Compound & System & Theory & Remark & Quadrupole coupling C_Q of ⁶⁷Zn [MHz] & Field-gradient asymmetry η \\
\hline
amorphous InGaZnO4 (cooled at 3 K/ps) & Zn atom (bonded to 3 O; to 4 O without the defect; 1.73 Å from the defect) at an O vacancy (charge 0; the missing O was bonded to 1 In, 1 Ga and 2 Zn; nearest metals Ga at 1.7 Å, Zn at 1.7 Å, In at 2.6 Å, Zn at 2.8 Å and Ga at 3.7 Å) & r2SCAN & such values missed their lab check; a learned potential made the glass & 17.3 & 0.32 \\